Ti2Nb2Ru (R-3m) was studied in rev-vdW-DF2 (remark: doubtful: the cell and its end members may not have kept one structure), where its mixing enthalpy with respect to R-3m Ti4Ru and R-3m Nb4Ru equals 44.88 meV per atom.